Calculated properties

* InGa2Al3AsP5 (Cm): DFT (PBEsol) direction-averaged optical dielectric constant 9.692
* Hf2SnGeO8 (Immm): DFT (PBE) direction-averaged optical dielectric constant 4.621, direction-averaged n(0) 2.150
* Al2ZrO5 (Cmcm): DFT (PBEsol) direction-averaged optical dielectric constant 3.706, direction-averaged n(0) 1.925
* La3LuO4Cl4 (I4mm): DFT (PBE) direction-averaged optical dielectric constant 4.288, direction-averaged n(0) 2.071, linear birefringence (e-ray index minus o-ray index) -0.068